HSE gives Sc₆AlGaO₂ [Fmmm] (uniaxial [010] strain of -1.5%) a volume of 16.9 Å³ per atom. optPBE-vdW predicts that Cu₆InSn [P6̄m2] (biaxial ε_∥ = -0.75%, (0001) plane) has a volume of 14.7 Å³ per atom. EAM (force field) predicts that CuAgNi2Al2 [Amm2] (remark: doubtful: it relaxed to a cell whose proportions differ from the given one's by over 8%) has a volume of 14.4 Å³ per atom. rev-vdW-DF2 predicts that Sb₆S₂Se₂Te₅ [C2/m] has a volume of 30.1 Å³ per atom. GGA-PBEsol gives B₅Al₂Sb₇ [I4̄m2] a volume of 20.8 Å³ per atom. SevenNet-0 (machine-learned potential) predicts that GeSi₃C₃ [R3m] has a volume of 11.6 Å³ per atom. r²SCAN predicts that LiCoFeO₃ [C2] has a volume of 8.7 Å³ per atom. r²SCAN gives Y3Ta2N5O2 [I4/mmm] (at 10 GPa) a volume of 12.7 Å³ per atom. r²SCAN gives Li₁₀SiP₂Se₁₂ [P4₂mc] (uniaxial [100] strain of -1%) a volume of 22.4 Å³ per atom. r2SCAN+SOC gives MgZr₄N₅ [Immm] (biaxial ε_∥ = +1.5%, (001) plane) a volume of 12.0 Å³ per atom. rev-vdW-DF2 predicts that ordered WS₁.₅Se₀.₅ [Cm] (biaxial ε_∥ = +2.4%, (100) plane) has a volume of 19.3 Å³ per atom. r2SCAN+D3(BJ)-ATM predicts that BaSr₃Pt₄Te₄ [C2/m] (uniaxial [010] strain of -0.5%) has a volume of 26.8 Å³ per atom.